Computed values

formula, symmetry, method, d ln M/d ln V, modulus of hydrostatic compression [GPa]
Ti8BiSb2, C2/m, DFT-r2SCAN, 2.72, 100
Ta3WS8, Imm2, r²SCAN+rVV10, 0.52, 37.8
Sr3CuFe2O9, P-3m1, r²SCAN+U, 0.57, 153
Ni2FeS4, Fd-3m, DFT-r2SCAN, 1.10, 88.1